When substitutional Mg on the Al site in gallium aluminum nitride (Ga₂AlN₃) (I-4m2) (1 in 5) is calculated with SevenNet-0 (machine-learned potential), the substitution energy E_sub is 2.15 eV.
When a neutral O monovacancy (next to 2 Ga and 2 Y) in yttrium gallium oxide (YGaO₃) (R32) (40-atom cell, from the pure elements) is calculated with DFT (r2SCAN), the E_f is 5.95 eV.
When substitutional O on the N site (next to 3 Al and 1 In) in indium aluminum nitride (InAlN₂) (P3m1) (1 in 18) is calculated with DFT-PBEsol, the substitution energy E_sub is -1.51 eV.
We ran PET-OMat-S+D3(BJ) (machine-learned potential) on the (010) surface of MgZnO2 (Cm) (6.5 Å film) and found that its surface energy per unit area is 1.45 J m⁻².